Task: estimate the AM05 result for the point defect Ta_Y in YNiGe [Pnma] (sublattice concentration 1/8).
Answer: near-Fermi-level density of states (DOS, window half-width ≈ 0.4 eV) 0.574 states/eV per atom